When Mg3CdF8 (space group Cmmm, no. 65) (under biaxial strain of +3% in the (100) plane, other dimensions fixed) is calculated with r²SCAN (remark: doubtful), the harmonic mean of the directional hole effective masses is 1.681 m_e.